First-principles data

At the PBEsol level, the (110) facet of monoclinic Si in P2$_{1}$/m (H-terminated 9.7 Å slab) shows an electron affinity χ of 3.71 eV. At the PBEsol+D3 level, the (11$\bar{2}$0) facet of rhombohedral AsISr$_{2}$ in R$\bar{3}$m (thickness t = 9.1 Å) shows an electron affinity χ of 1.87 eV. At the r2SCAN+D3(BJ) level, an atomically thin sheet of monoclinic CaF$_{12}$Sb$_{2}$ in C2 (1L) shows an electron affinity χ of 5.24 eV. According to HSE06, the (010) facet of monoclinic AlNbO$_{7}$Sc$_{2}$ in Cm (thickness t = 13.3 Å) has an electron affinity χ of 1.88 eV. According to PBEsol, the (110) facet of tetragonal AuC$_{2}$Rb in P4/mmm (thickness t = 12.6 Å) has an electron affinity χ of 2.87 eV. According to PBEsol, a Te-for-S substitution ($\mathrm{Te_{S}}$) (site 2 of 3) in a sheet of HfPt$_{2}$S$_{3}$Se$_{3}$ (1 out of 9) has an electron affinity χ of 4.56 eV. At the mTASK level, the (100) facet of monoclinic GaO$_{4}$Ta in C2/m (thickness t = 18.0 Å) shows an electron affinity χ of 0.94 eV. At the PBEsol level, the (010) facet of orthorhombic STe$_{2}$Zn$_{3}$ in Imm2 (thickness t = 12.4 Å) shows an electron affinity χ of 3.73 eV.